Simulation summary

* trigonal Cd3 Se2 Te1 (P3m1): PBE computed minimum direct energy gap 0.182 eV